hybrid DFT (HSE06) run on K4Cu3PdF12 (Im-3m) finished: computed electronic band gap = 2.29 eV
r2SCAN+U+rVV10 run on CaMn5I12 (C2/m) finished: net magnetization = 0.28 Bohr magnetons per atom
DFT (r2SCAN) run on La2CoRu2 (Immm) finished: imaginary dielectric function ε2 (interband only) at 3 eV = 21, imaginary dielectric function ε2 (interband only) at 5 eV = 7.5
DFT (r2SCAN) run on Tb3WB7 (Cmcm) finished: elastic stiffness C44 = 161 GPa, elastic stiffness C55 = 190 GPa, elastic stiffness C66 = 159 GPa
DFT (r2SCAN) run on Sc6Pt5Ge (P2/m) finished: elastic stiffness C11 = 181 GPa, elastic stiffness C12 = 128 GPa, elastic stiffness C13 = 109 GPa, elastic stiffness C22 = 151 GPa, elastic stiffness C23 = 107 GPa, elastic stiffness C33 = 202 GPa
DFT (r2SCAN) run on Tm2H4Se (R-3m) finished: closest Tm–H contact distance = 2.13 Å, closest Tm–Se contact distance = 2.89 Å
r2SCAN+U run on ZnMnF4 (Pnc2) finished: energy above the convex hull = 5 meV per atom, mass per unit volume = 4.48 g/cm3
DFT (r2SCAN) run on Zr2Fe2Ir2GaAl (P-4m2) finished: net magnetization = 0.00 Bohr magnetons per atom
DFT (r2SCAN) run on Sc5Rh4Pd (P4/mmm) finished: Pd-site Vzz = -0.42 ×10²¹ V/m², asymmetry parameter of the electric field gradient at Pd = 0.00, magnitude of CQ(Pd) = 6.65 MHz, maximum palladium nuclear quadrupole resonance (NQR) frequency = 1.99 MHz
DFT (r2SCAN) run on ScHfAl (I4mm) finished: ρλ product along the least favorable axis = 23.2 ×10⁻¹⁶ Ω m²
r2SCAN+rVV10 run on RaTlBi (P3m1) finished: computed electronic band gap = 0.78 eV
DFT (r2SCAN) run on ScGa2AlO6 (C2/c) finished: B/G = 2.19, longitudinal elastic wave velocity (vl) = 7.88 km/s, vt = 4.19 km/s, mean sound velocity vm = 4.69 km/s, θD = 632 K, theoretical minimum κL = 1.9 W/(m K)
r2SCAN+rVV10 run on LiAlPo2 (I-42d) finished: valence-band hole effective mass within the ab plane = 0.68 mₑ, hole effective mass along c = 0.38 mₑ
r2SCAN+U run on alpha-Mn2GeO4 finished: Ge-site Vzz = 4.46 ×10²¹ V/m², asymmetry parameter of the electric field gradient at Ge = 0.99, magnitude of CQ(Ge) = 21.1 MHz, maximum germanium nuclear quadrupole resonance (NQR) frequency = 3.22 MHz
DFT (r2SCAN) run on Sc2ZrPd4Ge4 (Immm) finished: magnitude of CQ(Zr) = 7.76 MHz, maximum zirconium nuclear quadrupole resonance (NQR) frequency = 2.13 MHz, Pd-site Vzz = -3.17 ×10²¹ V/m², asymmetry parameter of the electric field gradient at Pd = 0.32, magnitude of CQ(Pd) = 50.5 MHz, maximum palladium nuclear quadrupole resonance (NQR) frequency = 14.9 MHz
hybrid DFT (HSE06) run on Ba3U2PuO9 (Cm) finished: computed electronic band gap = 2.01 eV